At the rev-vdW-DF2 level, TiNbN2 in P4/mmm (+1% uniaxial strain along [110], other dimensions held) shows a mean density of states in a window of roughly ±0.2 eV centred on EF of 0.469 states/eV per atom, a mean Fermi velocity ⟨vF⟩ of 7.782 10⁵ m/s, a strain energy of 1.984 meV/atom and an axial stress under uniaxial loading (tensile positive) of 6.291 GPa.

At the PBE level, a freestanding sheet of AgGaSeTe (remark: doubtful) shows a vacuum work function of 5.18 eV.